Computed values

Task: estimate the PET-OMAD-S (machine-learned potential) result for BaMgGa3 (I-4m2).
Answer: elastic constant C44 35.69 GPa, Poisson's ratio (Hill average) 0.237, longitudinal speed of sound in a polycrystal 3.824 km/s, transverse speed of sound in a polycrystal 2.244 km/s and elastic Debye temperature 260.2 K